Simulation summary

At the r2SCAN meta-GGA level, In2ZnAu9 (space group P-1) shows a states at the Fermi level of 0.26 per eV per atom.